Q: What does r²SCAN+rVV10 give for Rb3TlPu3Se8 in R-3m?
A: The states at the Fermi level per eV per atom of its element (Tl 6s) is 0.23, the states at the Fermi level per eV per atom of its element (Tl 6p) is 0.010, the states at the Fermi level per eV per atom of its element (Pu 6d) is 0.084, the states at the Fermi level per eV per atom of its element (Pu 5f) is 2.83 and the states at the Fermi level per eV per atom of its element (Se 4p) is 0.061.

Q: What does r²SCAN+rVV10 give for Na3InU3Se8 in R-3m?
A: The states at the Fermi level per eV per atom of its element (In 5s) is 0.28, the states at the Fermi level per eV per atom of its element (In 5p) is 0.007, the states at the Fermi level per eV per atom of its element (U 6d) is 0.22, the states at the Fermi level per eV per atom of its element (U 5f) is 0.75 and the states at the Fermi level per eV per atom of its element (Se 4p) is 0.069.

Q: What does r2SCAN give for Ta3Nb4Mo2 in C2/m?
A: The states at the Fermi level per eV per atom of its element (Ta 5d) is 0.88, the states at the Fermi level per eV per atom of its element (Nb 4d) is 1.06 and the states at the Fermi level per eV per atom of its element (Mo 4d) is 0.68.

Q: What does r2SCAN give for LaAuZn in P-6m2?
A: The states at the Fermi level per eV per atom of its element (La 5d) is 1.33, the states at the Fermi level per eV per atom of its element (La 4f) is 0.18, the states at the Fermi level per eV per atom of its element (Au 5d) is 0.058 and the states at the Fermi level per eV per atom of its element (Zn 3d) is 0.007.

Task: estimate the r2SCAN result for Sr2Ge in P63/mmc.
Answer: states at the Fermi level per eV per atom of its element (Sr 4d) 0.046, states at the Fermi level per eV per atom of its element (Ge 4s) 0.002 and states at the Fermi level per eV per atom of its element (Ge 4p) 0.017

Task: estimate the r2SCAN result for SmMgPd in P-62m.
Answer: states at the Fermi level per eV per atom of its element (Sm 5d) 1.31 and states at the Fermi level per eV per atom of its element (Pd 4d) 0.15

Task: estimate the r2SCAN result for Sc9Zr4In11 in Cmmm.
Answer: states at the Fermi level per eV per atom of its element (Sc 3d) 0.64, states at the Fermi level per eV per atom of its element (Zr 4d) 0.80, states at the Fermi level per eV per atom of its element (In 5s) 0.012 and states at the Fermi level per eV per atom of its element (In 5p) 0.16

Task: estimate the r2SCAN result for SrCaAu in I4mm.
Answer: states at the Fermi level per eV per atom of its element (Sr 4d) 0.78, states at the Fermi level per eV per atom of its element (Ca 3d) 0.63 and states at the Fermi level per eV per atom of its element (Au 5d) 0.047